DFT results

ZrH2Cl3 (P6_3/mmc) by r2SCAN+rVV10 → ratio of absorption cross-section to particle volume for a small sphere suspended in water at wavelengths of 400 to 700 nm 2.5 μm²/μm³, ratio of absorption cross-section to particle volume for a small sphere suspended in water at wavelengths of 700 to 1350 nm 21 μm²/μm³
AlCu3Ca4 (Pmm2) by DFT-r2SCAN → ratio of absorption cross-section to particle volume for a small sphere suspended in water at wavelengths of 400 to 700 nm 41 μm²/μm³, ratio of absorption cross-section to particle volume for a small sphere suspended in water at wavelengths of 700 to 1350 nm 5.4 μm²/μm³
In2Ir2RhY3Ge (Amm2) by DFT-r2SCAN → ratio of absorption cross-section to particle volume for a small sphere suspended in water at wavelengths of 400 to 700 nm 15 μm²/μm³, ratio of absorption cross-section to particle volume for a small sphere suspended in water at wavelengths of 700 to 1350 nm 6.5 μm²/μm³
Al2Au2Cu3 (C2/m) by DFT-r2SCAN → ratio of absorption cross-section to particle volume for a small sphere suspended in water at wavelengths of 400 to 700 nm 18 μm²/μm³, ratio of absorption cross-section to particle volume for a small sphere suspended in water at wavelengths of 700 to 1350 nm 3.6 μm²/μm³